Calculated properties

| Compound | Case | Method | Remark | Isotropic ⁹⁹Tc hyperfine coupling a [MHz] | Axial ⁹⁹Tc hyperfine coupling b (A∥ = a + 2b) [MHz] |
|---|---|---|---|---|---|
| 2H-aluminum nitride | technetium replacing aluminum (TcAl), charge -2, spin 2, about Cs symmetry, nucleus: Tc with 4 N at 2.13 to 2.28 Å, part of the defect and with the most spin | HSE06 | transition-metal guests' couplings missed their lab check; the orbital term is left out, and may be large | -127 | 26.6 |